Calculations on tetragonal Li₄AgCl₅ (#139) (carriers: both) with a calculation of masses (PBEsol's bands fitted to HSE06's, with spin-orbit coupling only for holes) (remark: or more) yield a largest principal hole effective mass (HSE06) of 50 mₑ.

Calculations on tetragonal Ba₄ZnSn₂WO₁₂ (#123) (carriers: holes) with HSE06 (remark: or more) yield a largest principal hole effective mass (HSE06) of 50 mₑ.

With a calculation of masses (PBEsol's bands fitted to HSE06's, with spin-orbit coupling only for holes), we obtain for orthorhombic CsCaICl₂ (#63) (carriers: both) (remark: or more) a largest principal hole effective mass (HSE06) of 50 mₑ.